First-principles data

Within optB88-vdW, orthorhombic W2IrPt (space group Pmm2) ((100) in-plane biaxial strain of -1.5%) is found to have a volume of 15.1 Å³/atom.
Within LAK, orthorhombic PdCo3 (space group Cmmm) (remark: doubtful: it includes the strain energy of another functional's geometry) is found to have an energy of formation of 0.13 eV/atom.
Within PBE, BaSrRu2O6 (space group P4/mmm) (+2% uniaxial strain along [110]) is found to have a volume of 13.0 Å³/atom.
AlIn2GaO6 (space group R3) (-4.5% biaxial strain in the (0001) plane) was studied in MACE-MPA-0 (machine-learned potential), where its volume equals 10.6 Å³/atom.
hexagonal Ag3Au3Sn2 (space group P-6m2) was studied in optB86b-vdW, where its density of states within about 0.2 eV of the Fermi level equals 0.268 states/eV per atom.
Within r2SCAN+rVV10, tetragonal SnSiO4 (space group I4_1md) ((001) in-plane biaxial strain of -1.2%) is found to have a mean electron mass of 0.30 m_e.
trigonal ScGe2SbTe5 (space group P3m1) was studied in PBEsol0, where its calculated band gap equals 1.26 eV.
trigonal HfTaAlC (space group P-3m1) was studied in PBE, where its volume equals 15.5 Å³/atom.
Within PET-MAD-S 1.6 (machine-learned potential), tetragonal Li4NbO4 (space group I4/m) is found to have a volume of 10.6 Å³/atom.
Within PBE, orthorhombic GeVCSn (space group Pmm2) is found to have a volume of 19.1 Å³/atom.
P3Sb (space group Pm) was studied in PET-OMAD-S (machine-learned potential), where its lowest optical phonon at the zone centre (negative if imaginary) equals 96.59 cm⁻¹.
orthorhombic NiWO4 (space group Cmmm) (spin polarization neglected) was studied in optB88-vdW, where its energy relative to the ferromagnetic start equals 213.6 meV per Ni atom.
tetragonal Al2Au (space group I4/mcm) (at a pressure of 9 GPa) was studied in LDA, where its density of states within about 0.2 eV of the Fermi level equals 0.339 states/eV per atom.
trigonal InAlPAs (space group P3m1) ((0001) in-plane biaxial strain of +1%) was studied in PBEsol, where its lowest optical phonon at the zone centre (negative if imaginary) equals 59.09 cm⁻¹.
Within PBE, orthorhombic KLaTi2O6 (space group Amm2) is found to have a longest distance from O to its first shell of neighbours of 2.079 Å.
Within PBEsol, trigonal InScNP (space group P3m1) (remark: doubtful: it includes the strain energy of another functional's geometry) is found to have an energy of formation of -0.68 eV/atom.